Computed values

| Compound | Space group | Case | Theory | Lowest optical phonon at the zone centre (negative if imaginary) [cm⁻¹] |
|---|---|---|---|---|
| Ru2B3 | P63/mmc, no. 194 | (0001)-plane biaxial strain: -1% | DFT (PBEsol) | 125.8 |